First-principles data

MACE-MPA-0 (machine-learned potential) run on PZT 60/40 in R3m, -1.2% biaxial strain in the (0001) plane finished: energy relative to the unstrained cell = 3.388 meV/atom, mean in-plane stress, positive in tension = -3.185 GPa
TPSS run on marcasite-type RuP2 in Pnnm, +1% uniaxial strain along [100] finished: computed smallest direct gap = 0.977 eV
B3LYP run on HfSSe in P2/m, +3% biaxial strain in the (100) plane, other dimensions held finished: computed smallest direct gap = 2.071 eV
WC run on Nb₄P₂O in P6̄m2 finished: volume = 15.5 Å³/atom
revPBE+D3(BJ) run on AuCuSn2 in P-3m1 finished: density of states within about 0.2 eV of the Fermi level = 0.319 states/eV per atom, mean Fermi velocity = 11.39 10⁵ m/s
DFT (PBE) run on AlIn₅N₆ in P3m1 finished: volume = 15.2 Å³/atom
MS2 run on Ga3N2P in P3m1 finished: density of states within about 0.4 eV of the Fermi level = 0.043 states/eV per atom
PBE0@PBE run on In₂GeSnO₇ in Cm finished: computed band gap = 3.82 eV